Computed values

According to transition-state theory on rev-vdW-DF2//r2SCAN+rVV10 (no better than guessing on published processes), the initial uptake of tricarbonyl(1,3-cyclohexadiene)ruthenium after the inhibitor aniline (100 Pa; a layer with a one-molecule gap in each cell wherever it stays) on clean Ru(0001) compared with amorphous SiO2 with an OH density of 4.1 nm⁻² (precursor at 10 Pa) (remark: this method missed its lab check on sticking probabilities; first steps on ideal surfaces, not a film's selectivity; one patch of a glass that a learned potential made; the limits are for a further step that takes 1 s or no time; the slab has a lower form; this approach missed its lab check on selectivity; uptake on Ru(0001) may be too high; uptake on SiO2 may be too low) has a lower limit of log10 of the uptake-rate ratio Ru(0001)/SiO2 at 150 °C of 5.1, a lower limit of log10 of the uptake-rate ratio Ru(0001)/SiO2 at 250 °C of 5.2, a lower limit of log10 of the uptake-rate ratio Ru(0001)/SiO2 at 350 °C of 5.3, an upper limit of log10 of the uptake rate on Ru(0001) over that on SiO2 at 150 °C of 14.5, an upper limit of log10 of the uptake rate on Ru(0001) over that on SiO2 at 250 °C of 14.6 and an upper limit of log10 of the uptake rate on Ru(0001) over that on SiO2 at 350 °C of 12.9.